According to MS2, a neutral niobium vacancy defect in Ta3NbC4 in #187 (32-atom cell, from the pure elements) (remark: doubtful: it includes the strain energy of another functional's geometry) has an E_form of 4.16 eV.
According to DFT (PBE), a neutral oxygen vacancy defect (next to 2 Li and 2 Ti) in LiBiTi2O6 in #6 (30-atom cell, from the pure elements) has an E_form of 6.01 eV.
At the WC level, a neutral Si vacancy (site 1 of 2) in YSi2TaO8 in I-4 (24-atom cell, from the pure elements) (remark: doubtful: it includes the strain energy of another functional's geometry) shows an E_form of 13.73 eV.
According to DFT (PBE), a neutral Ga-on-Zn antisite in defect chalcopyrite ZnGa2Te4 in I-4 (35-atom cell, from the pure elements) has an E_form of 0.68 eV.